{"formula": "Ge(NH3)2F4", "sg": "P2_1/c", "xc": "r2SCAN+rVV10 shifted to the HSE06 gap", "refractive index at 34° from [001] at a wavelength of 589 nm": 1.45, "refractive index at 589 nm in a direction 25° from the a axis": 1.46, "index of refraction along b at a wavelength of 589 nm": 1.47}
{"formula": "CuRe2(NH3)4O8", "sg": "P-1", "xc": "r2SCAN+rVV10", "Cu-projected spin moment magnitude from a calculation with spin-orbit coupling [μ_B]": 0.65, "total spin magnetic moment with spin-orbit coupling [μB per formula unit]": 1.00}
{"formula": "Y2Ag2Se3S", "sg": "Cm", "xc": "DFT-r2SCAN", "rate of change of the band gap with pressure [meV/GPa]": -10.5, "calculated volume deformation potential of the band gap aV [eV]": 0.65, "calculated volume deformation potential of the minimum direct band gap [eV]": 0.65, "inverse volume compressibility [GPa]": 61.6}
{"formula": "Pd6PtAg", "sg": "Fm-3m", "xc": "DFT-r2SCAN", "incompressibility [GPa]": 180}